Calculated properties

| crystal | system | method | remark | net GPC (W, 400 °C) [atoms/nm²] |
|---|---|---|---|---|
| W deposition on an W(110) substrate by thermal ALD with sequential exposures to WCl5 and then H2 | doses: 10 Pa for 2 s then 100 Pa for 10 s, with 5 s purges | a mean-field microkinetic model on optB88-vdW//rev-vdW-DF2 (worse than guessing on published processes) | this model missed its lab check; depends on steps whose barriers are unknown; self-limited growth | 0.75 |